At the HSE06 ΔSCF on r2SCAN+rVV10 geometries level, an N atom (in C10H31N5Ta; bonded to 2 C and Ta; one of 4 alike) of reacted Ta(NMe2)5 (turned into C10H31N5Ta (with H from the slab, on Hf and O)) on hydroxylated (-111) face of monoclinic-phase HfO2 bearing 2.3 terminal and 2.3 bridging OH groups per square nanometer (surface concentration Γ = 0.76 nm⁻²) (remark: not checked against measurements; other products may be lower) shows a N 1s binding energy shift with respect to N bonded to 2 C and Ta in gaseous pentakis(dimethylamido)tantalum, average of 5 such atoms of -0.60 eV.